Computed values

r2SCAN meta-GGA predicts that an O atom (neighbours Zn at 1.90 Å (which has 3 O), Ga at 1.96 Å (5 O), In at 2.23 Å (5 O), In at 2.49 Å (5 O); 3.26 Å from the defect) at an O vacancy (charge +2; the missing O was bonded to 1 Ga and 2 Zn; nearest metals Zn at 2.1 Å, Zn at 3.1 Å, Zn at 3.3 Å, Zn at 3.4 Å and In at 3.4 Å) in underdense amorphous InGaZnO4 of density 5.24 g/cm³ (remark: such values missed their lab check; a learned potential made the glass; includes a lasting rearrangement of the glass) has an oxygen-17 quadrupolar coupling C_Q of 1.90 MHz and an EFG tensor asymmetry of 0.43.